First-principles data

## hydroxylated (0001) surface of α-Al2O3 with a bridging OH density of 15.3 nm⁻², Zr atom (in C7H11NZr; bonded to N and 5 C, and to 3 O of the surface) of the adsorbed product of the step O-H* + O-Zr(C5H5)(NMe2)2* → (O)2Zr(C5H5)(NMe2)* + HNMe2 (earlier: ZrCp(NMe2)3 binds at O-H and loses NMe2 as HNMe2), θ = 0.73 nm⁻²
r2SCAN+rVV10 results
remark: the product may have lower forms
bond length Zr-N: 2.17 Å
shortest bond length Zr-C: 2.66 Å
longest bond length Zr-C: 2.76 Å
shortest bond length Zr-O (to the surface): 1.95 Å
longest bond length Zr-O (to the surface): 2.36 Å
height above the adsorbate-free surface's top heavy atom: 1.3 Å

## clean Cu(111) surface, Zr atom (bonded to 3 N and 5 C) of intact adsorbed ZrCp(NMe2)3, θ = 0.67 nm⁻²
r2SCAN+rVV10 results
bond length Zr-N: 2.15 Å
shortest bond length Zr-C: 2.58 Å
longest bond length Zr-C: 2.61 Å
height above the adsorbate-free surface's top heavy atom: 3.0 Å